ZnInGaO4 (R3m, rhombohedral), substitutional cerium impurity at the gallium site, ordered model, q = +1, n_def = 1×10²⁰ cm⁻³, without phonon-carrier scattering by r2SCAN + T-matrix and Boltzmann transport (remark: this method missed its lab check on dopants that give free carriers; the real, disordered material conducts heat much less well) → mean phonon-defect scattering rate at 0.5 THz (mass perturbation only) 0.0062 ns⁻¹, mean phonon-defect scattering rate at 1 THz (mass perturbation only) 0.11 ns⁻¹, mean phonon-defect scattering rate at 1.5 THz (mass perturbation only) 0.69 ns⁻¹, mean phonon-defect scattering rate at 2 THz (mass perturbation only) 2.1 ns⁻¹, mean phonon-defect scattering rate at 3 THz (mass perturbation only) 4.8 ns⁻¹, mean phonon-defect scattering rate at 4 THz (mass perturbation only) 35 ns⁻¹
diamond cubic Si, iridium at a substitutional site, q = -1, defect density 1×10²⁰ cm⁻³, without phonon-carrier scattering by r2SCAN + T-matrix and Boltzmann transport (remark: this method missed its lab check on dopants that give free carriers; rough, as its electronic state depends on the k-points) → mean phonon-defect scattering rate at 1 THz (mass perturbation only) 1.2 ns⁻¹, mean phonon-defect scattering rate at 1.5 THz (mass perturbation only) 11 ns⁻¹, mean phonon-defect scattering rate at 2 THz (mass perturbation only) 120 ns⁻¹, mean phonon-defect scattering rate at 3 THz (mass perturbation only) 160 ns⁻¹, mean phonon-defect scattering rate at 4 THz (mass perturbation only) 77 ns⁻¹, mean phonon-defect scattering rate at 6 THz (mass perturbation only) 74 ns⁻¹
zinc-blende SiC, substitutional sodium impurity at the carbon site, charge state +2, 1 unpaired electron, off-center Na, free-carrier scattering neglected, defect concentration 1×10²⁰ cm⁻³ by PBEsol (partly with r2SCAN force constants) + T-matrix and Boltzmann transport (remark: the same calculation in r2SCAN missed its lab check on dopants that give free carriers; leaves out scattering by the defect's spin or reorientation; from a small supercell, whose images affect the defect strongly; rough, as an atom is too loosely held to be harmonic) → mean phonon-defect scattering rate at 2 THz (mass perturbation only) 0.012 ns⁻¹, mean phonon-defect scattering rate at 3 THz (mass perturbation only) 0.065 ns⁻¹, mean phonon-defect scattering rate at 4 THz (mass perturbation only) 0.23 ns⁻¹, mean phonon-defect scattering rate at 6 THz (mass perturbation only) 1.7 ns⁻¹, mean phonon-defect scattering rate at 8 THz (mass perturbation only) 8.2 ns⁻¹, mean phonon-defect scattering rate at 12 THz (mass perturbation only) 5.2 ns⁻¹